Formula  Symmetry  System  Theory  Remark  Top optical phonon [cm⁻¹]
Al$_3$Co$_2$Sr  P6/mmm  -  PBEsol  without LO-TO splitting  404
Ge$_2$HfN$_4$  R3m  -  PBEsol  without LO-TO splitting  867
Zn$_3$PdN  Pm-3m  -  SevenNet-l3i5 (machine-learned potential)  without LO-TO splitting  548
SnZnNa$_2$Cl$_6$  R3  -  r2SCAN  without LO-TO splitting  264
CuNiRhHf  Pmmm  biaxially strained by -0.8% in the (001) plane  PBEsol  without LO-TO splitting  243
Al$_3$Co$_4$Ge  P4/mmm  -  BEEF-vdW  without LO-TO splitting  353
L12 GaFe$_3$  -  biaxially strained by +2% in the (001) plane, cell otherwise fixed  HSE03  without LO-TO splitting  273
Ga$_4$N$_2$PAs  Pm  -  PET-OMAD-S (machine-learned potential)  without LO-TO splitting  559